With DD-RSH-CAM, we obtain for interstitial Ar in GaAl7N8 in Cm (an ordered alloy) (remark: the guest may have taken a host atom's site; this charge state isn't settled) a nearest-neighbour distance d_NN of Ar (neighbour: Al), charge +3 of 2.43 Å.